At the PET-MAD-S 1.6 (machine-learned potential) level, Tl<sub>2</sub>SrPbI<sub>6</sub> (thallium strontium lead iodide) [C2/m] (-4.5% biaxial strain in the (001) plane) shows a volume of 40.6 A^3/atom.
According to GGA-PBE, ordered Mo<sub>0.75</sub>W<sub>0.25</sub>Si<sub>2</sub> [Immm] has a volume of 13.6 A^3/atom.
According to GGA-PBE, ordered Zr<sub>0.5</sub>Ti<sub>0.5</sub>Se<sub>2</sub> [Cmmm] (remark: doubtful) has a density of states within about 0.2 eV of the Fermi energy of 0.148 states/eV per atom.
At the vdW-DF-cx level, MoVS<sub>4</sub> (molybdenum vanadium sulfide) [P-6m2] shows a density of states within about 0.2 eV of the Fermi energy of 0.317 states/eV per atom, a spin polarization near the Fermi level of -35.57 % and a largest atomic spin magnetic moment of 0.704 μB.